V17Si40 (C222, orthorhombic); r²SCAN; crystal elongation from the Wulff construction 1.01; flatness of the equilibrium crystal habit 3.64; percentage of total facet area from the dominant form in the equilibrium morphology 66 %; area-averaged γ of the equilibrium crystal shape (ECS) 1.02 J/m2
ZrScLa2N4 (Pmma, orthorhombic); r²SCAN; crystal elongation from the Wulff construction 1.19; flatness of the equilibrium crystal habit 1.14; percentage of total facet area from the dominant form in the equilibrium morphology 38 %; area-averaged γ of the equilibrium crystal shape (ECS) 1.28 J/m2; formation energy ΔEf for a 5 nm crystallite -1.592 eV per atom; equilibrium morphology sphericity 0.93
Hf10Ge4Si8SbTe (Pmm2, orthorhombic); r²SCAN; crystal elongation from the Wulff construction 1.15; flatness of the equilibrium crystal habit 4.35; percentage of total facet area from the dominant form in the equilibrium morphology 70 %; formation energy ΔEf for a 5 nm crystallite -0.566 eV per atom
RbSc4Zr3N8 (C2/m); r²SCAN (remark: with most of the surface rearranged); crystal elongation from the Wulff construction 1.28; flatness of the equilibrium crystal habit 4.79; percentage of total facet area from the dominant form in the equilibrium morphology 74 %; area-averaged γ of the equilibrium crystal shape (ECS) 0.73 J/m2; formation energy ΔEf for a 5 nm crystallite -1.785 eV per atom; equilibrium morphology sphericity 0.58
Ag13Te (Cmcm); r2SCAN+rVV10; crystal elongation from the Wulff construction 1; flatness of the equilibrium crystal habit 2.4; percentage of total facet area from the dominant form in the equilibrium morphology 53 %; area-averaged γ of the equilibrium crystal shape (ECS) 0.74 J/m2; formation energy ΔEf for a 5 nm crystallite 0.118 eV per atom; equilibrium morphology sphericity 0.80
Sc4SrO6 (Cmcm, orthorhombic); r²SCAN; crystal elongation from the Wulff construction 1.11; flatness of the equilibrium crystal habit 1.09; percentage of total facet area from the dominant form in the equilibrium morphology 34 %; area-averaged γ of the equilibrium crystal shape (ECS) 1.03 J/m2; formation energy ΔEf for a 5 nm crystallite -3.327 eV per atom; equilibrium morphology sphericity 0.92
GeSi64 (P-43m, cubic); r²SCAN; crystal elongation from the Wulff construction 1; flatness of the equilibrium crystal habit 1; area-averaged γ of the equilibrium crystal shape (ECS) 1.32 J/m2; formation energy ΔEf for a 5 nm crystallite 0.275 eV per atom; equilibrium morphology sphericity 0.97
Cd2Nd2Ba2H (I4/mmm, tetragonal); r2SCAN+rVV10; crystal elongation from the Wulff construction 1; flatness of the equilibrium crystal habit 1.81; percentage of total facet area from the dominant form in the equilibrium morphology 44 %; area-averaged γ of the equilibrium crystal shape (ECS) 0.62 J/m2; formation energy ΔEf for a 5 nm crystallite -0.142 eV per atom; equilibrium morphology sphericity 0.86
Ni4ScThLa2 (Pm, monoclinic); r²SCAN; crystal elongation from the Wulff construction 1.11; flatness of the equilibrium crystal habit 1.05; percentage of total facet area from the dominant form in the equilibrium morphology 17 %; area-averaged γ of the equilibrium crystal shape (ECS) 1.12 J/m2; formation energy ΔEf for a 5 nm crystallite -0.144 eV per atom; equilibrium morphology sphericity 0.95
AgIr2P2Cl (P4/nmm, tetragonal); r²SCAN; crystal elongation from the Wulff construction 1; percentage of total facet area from the dominant form in the equilibrium morphology 88 %; A({001})/A_total from the Wulff construction 88 %
TiScO (P4/nmm, tetragonal); r²SCAN; crystal elongation from the Wulff construction 1; flatness of the equilibrium crystal habit 1.17; percentage of total facet area from the dominant form in the equilibrium morphology 46 %; area-averaged γ of the equilibrium crystal shape (ECS) 1.38 J/m2; formation energy ΔEf for a 5 nm crystallite -1.956 eV per atom
Ni2GeO4 (Imma, orthorhombic); r2SCAN+U; crystal elongation from the Wulff construction 1.07; percentage of total facet area from the dominant form in the equilibrium morphology 41 %; area-averaged γ of the equilibrium crystal shape (ECS) 1.67 J/m2; formation energy ΔEf for a 5 nm crystallite -1.434 eV per atom; equilibrium morphology sphericity 0.94
AlTi36N40 (P-4); r²SCAN; crystal elongation from the Wulff construction 1; flatness of the equilibrium crystal habit 1.1; percentage of total facet area from the dominant form in the equilibrium morphology 53 %; area-averaged γ of the equilibrium crystal shape (ECS) 1.46 J/m2; formation energy ΔEf for a 5 nm crystallite -1.752 eV per atom; equilibrium morphology sphericity 0.82
Y3O (R-3c, rhombohedral); r²SCAN (remark: with most of the surface rearranged); crystal elongation from the Wulff construction 1.08; flatness of the equilibrium crystal habit 1; area-averaged γ of the equilibrium crystal shape (ECS) 0.96 J/m2; formation energy ΔEf for a 5 nm crystallite -1.336 eV per atom
Sn4AgSe5 (I4/m, tetragonal); r2SCAN+rVV10; crystal elongation from the Wulff construction 1; flatness of the equilibrium crystal habit 1.08; percentage of total facet area from the dominant form in the equilibrium morphology 25 %; area-averaged γ of the equilibrium crystal shape (ECS) 0.41 J/m2; formation energy ΔEf for a 5 nm crystallite -0.314 eV per atom; equilibrium morphology sphericity 0.95
GaCoNd (Pnma, orthorhombic); r²SCAN; crystal elongation from the Wulff construction 1.21; flatness of the equilibrium crystal habit 1.03; percentage of total facet area from the dominant form in the equilibrium morphology 49 %; area-averaged γ of the equilibrium crystal shape (ECS) 1.13 J/m2; formation energy ΔEf for a 5 nm crystallite -0.210 eV per atom; equilibrium morphology sphericity 0.91
Bi11Ba13O36 (P-1, triclinic); r²SCAN; crystal elongation from the Wulff construction 1.06; flatness of the equilibrium crystal habit 1.11; percentage of total facet area from the dominant form in the equilibrium morphology 17 %; area-averaged γ of the equilibrium crystal shape (ECS) 0.67 J/m2; formation energy ΔEf for a 5 nm crystallite -1.943 eV per atom; equilibrium morphology sphericity 0.94
Ru8Ca4SrBaSi8 (P4/mmm, tetragonal); r²SCAN; crystal elongation from the Wulff construction 1; flatness of the equilibrium crystal habit 3.42; percentage of total facet area from the dominant form in the equilibrium morphology 63 %; area-averaged γ of the equilibrium crystal shape (ECS) 0.90 J/m2; formation energy ΔEf for a 5 nm crystallite -0.525 eV per atom; equilibrium morphology sphericity 0.72
HfC (P63/mmc, hexagonal); r²SCAN; crystal elongation from the Wulff construction 1.29; flatness of the equilibrium crystal habit 1; percentage of total facet area from the dominant form in the equilibrium morphology 49 %; area-averaged γ of the equilibrium crystal shape (ECS) 2.29 J/m2; formation energy ΔEf for a 5 nm crystallite -0.562 eV per atom; equilibrium morphology sphericity 0.93; vs expt.: HfC (phase not stated): mean surface energy 1.825 J/m² (1773 K, multiphase equilibrium)
Ti6Sr2O13 (C2/m, monoclinic); r2SCAN+U; crystal elongation from the Wulff construction 1; flatness of the equilibrium crystal habit 1.33; percentage of total facet area from the dominant form in the equilibrium morphology 19 %; area-averaged γ of the equilibrium crystal shape (ECS) 0.97 J/m2; formation energy ΔEf for a 5 nm crystallite -3.230 eV per atom; equilibrium morphology sphericity 0.91
Rh7AsP3 (R3m, rhombohedral); r²SCAN; crystal elongation from the Wulff construction 1; flatness of the equilibrium crystal habit 1.04; percentage of total facet area from the dominant form in the equilibrium morphology 33 %; area-averaged γ of the equilibrium crystal shape (ECS) 1.55 J/m2; formation energy ΔEf for a 5 nm crystallite -0.544 eV per atom; equilibrium morphology sphericity 0.95
In3AgAs2Te2 (P-4m2, tetragonal); r2SCAN+rVV10; crystal elongation from the Wulff construction 1; flatness of the equilibrium crystal habit 1.72; percentage of total facet area from the dominant form in the equilibrium morphology 37 %; area-averaged γ of the equilibrium crystal shape (ECS) 0.48 J/m2; formation energy ΔEf for a 5 nm crystallite -0.208 eV per atom; equilibrium morphology sphericity 0.88
CuAgSb2S4 (C2/c, monoclinic); r2SCAN+D4; crystal elongation from the Wulff construction 1.29; flatness of the equilibrium crystal habit 1.04; percentage of total facet area from the dominant form in the equilibrium morphology 25 %; area-averaged γ of the equilibrium crystal shape (ECS) 0.40 J/m2; formation energy ΔEf for a 5 nm crystallite -0.193 eV per atom; equilibrium morphology sphericity 0.92
Zr2ScN3 (Immm, orthorhombic); r²SCAN; crystal elongation from the Wulff construction 1.02; flatness of the equilibrium crystal habit 1; area-averaged γ of the equilibrium crystal shape (ECS) 1.57 J/m2; formation energy ΔEf for a 5 nm crystallite -1.880 eV per atom; equilibrium morphology sphericity 0.81
TiHf2O6 (P42/mnm, tetragonal); r²SCAN; crystal elongation from the Wulff construction 1.48; flatness of the equilibrium crystal habit 1; percentage of total facet area from the dominant form in the equilibrium morphology 60 %; area-averaged γ of the equilibrium crystal shape (ECS) 1.13 J/m2; formation energy ΔEf for a 5 nm crystallite -3.479 eV per atom; equilibrium morphology sphericity 0.88
Ta3O2 (Aem2, orthorhombic); r2SCAN+rVV10; crystal elongation from the Wulff construction 1.4; flatness of the equilibrium crystal habit 1.49; percentage of total facet area from the dominant form in the equilibrium morphology 44 %; area-averaged γ of the equilibrium crystal shape (ECS) 1.46 J/m2; formation energy ΔEf for a 5 nm crystallite -1.507 eV per atom; equilibrium morphology sphericity 0.82
AgZnMn4Se8 (F-43m); r²SCAN; crystal elongation from the Wulff construction 1; flatness of the equilibrium crystal habit 1; area-averaged γ of the equilibrium crystal shape (ECS) 0.44 J/m2; formation energy ΔEf for a 5 nm crystallite -0.608 eV per atom; equilibrium morphology sphericity 0.95
Bi3Sc4Te (Cmmm, orthorhombic); r2SCAN+rVV10; crystal elongation from the Wulff construction 1.06; flatness of the equilibrium crystal habit 1; area-averaged γ of the equilibrium crystal shape (ECS) 0.62 J/m2; formation energy ΔEf for a 5 nm crystallite -0.832 eV per atom; equilibrium morphology sphericity 0.81
VS (P63/mmc, hexagonal); r2SCAN+rVV10; crystal elongation from the Wulff construction 1; flatness of the equilibrium crystal habit 1.03; percentage of total facet area from the dominant form in the equilibrium morphology 62 %; area-averaged γ of the equilibrium crystal shape (ECS) 1.49 J/m2; formation energy ΔEf for a 5 nm crystallite -1.155 eV per atom; equilibrium morphology sphericity 0.94
Nb4CsO10 (Cm, monoclinic); r²SCAN; crystal elongation from the Wulff construction 1.17; flatness of the equilibrium crystal habit 4.48; percentage of total facet area from the dominant form in the equilibrium morphology 68 %; area-averaged γ of the equilibrium crystal shape (ECS) 0.26 J/m2; formation energy ΔEf for a 5 nm crystallite -2.730 eV per atom; equilibrium morphology sphericity 0.63
Sc4SiN3 (P63/mmc); r²SCAN; crystal elongation from the Wulff construction 1.61; flatness of the equilibrium crystal habit 1; percentage of total facet area from the dominant form in the equilibrium morphology 55 %; area-averaged γ of the equilibrium crystal shape (ECS) 1.74 J/m2; formation energy ΔEf for a 5 nm crystallite -1.593 eV per atom; equilibrium morphology sphericity 0.91
Cs2MgS3 (C2/m); r2SCAN+rVV10; crystal elongation from the Wulff construction 1.52; flatness of the equilibrium crystal habit 1.18; percentage of total facet area from the dominant form in the equilibrium morphology 23 %; area-averaged γ of the equilibrium crystal shape (ECS) 0.31 J/m2; formation energy ΔEf for a 5 nm crystallite -1.228 eV per atom; equilibrium morphology sphericity 0.90